We ran DFT (r2SCAN) on MgNiTe<sub>2</sub> (P-3m1) and found that its maximum local moment m<sub>max</sub> is 1.21 μ_B, its J<sub>s</sub> is 0.00 T and its ferromagnetic stabilization energy relative to the lowest competing magnetic order is -71 meV per magnetic atom. When Ce<sub>3</sub>Pt<sub>4</sub> (R-3) is calculated with DFT (r2SCAN) (remark: the magnetic order is undecided), the maximum local moment m<sub>max</sub> is 0.86 μ_B, the J<sub>s</sub> is 0.22 T, the spin polarization ratio at the Fermi energy (absolute value) is 62 % and the ferromagnetic stabilization energy relative to the lowest competing magnetic order is 4 meV per magnetic atom.